Calculated properties

ScGaB$_{2}$O$_{6}$ (R$\bar{3}$), holes
functional: HSE06+SOC
Seebeck coefficient α for a doping density of 1e+18/cm³ at 300 K: 745 uV/K
Seebeck coefficient α for a doping density of 1e+19/cm³ at 300 K: 547 uV/K
Seebeck coefficient α for a doping density of 1e+20/cm³ at 300 K: 350 uV/K
Seebeck coefficient α for a doping density of 1e+21/cm³ at 300 K: 168 uV/K